Calculations on Sn<sub>Hf</sub>–V<sub>O</sub> in baddeleyite-type HfO<sub>2</sub> (O site type: 3 × Hf at mean 2.08 Å, spin polarization 1 μB at q = -1 and 0 μB at q = -2) with r2SCAN yield a mass-weighted lattice relaxation ΔQ between the -1 and -2 charge states of 2.10 amu^½ Å and a maximum atomic displacement between charge states -1 and -2 of 0.13 Å.
With DD-r2SCAN, we obtain for a Pb<sub>Si</sub> center in beta-N<sub>4</sub>Si<sub>3</sub> (total magnetization (μB): 1 for q = -1, 0 for q = -2) (remark: one charge is never the lowest (negative U); it has rearranged away from the named sites) a mass-weighted lattice relaxation ΔQ between the -1 and -2 charge states of 26.31 amu^½ Å and a maximum atomic displacement between charge states -1 and -2 of 1.76 Å.